We ran r2SCAN ΔSCF on r2SCAN+rVV10 geometries on a C atom (in C6H14N; bonded to 3 H and C; one of 4 alike) of the adsorbed product of the step SiH3(NiPr2) → SiH3* + NiPr2* on uncovered (110) face of tungsten (surface concentration Γ = 0.88 nm⁻²) (remark: not checked against measurements; the product may have lower forms) and found that its C 1s binding energy shift with respect to C bound to 3 H and another C in gaseous SiH$_{3}$(NiPr$_{2}$) (adsorbate-free surface's work function added) is -0.83 eV, its C 1s core-level shift in the initial-state approximation (referenced to C bonded to 3 H and C in gas-phase SiH$_{3}$(NiPr$_{2}$), with the pre-adsorption work function added) is 1.33 eV and its screening contribution to the C 1s binding energy shift with respect to C bound to 3 H and C in gaseous SiH$_{3}$(NiPr$_{2}$) (adsorbate-free surface work function added) is -2.16 eV.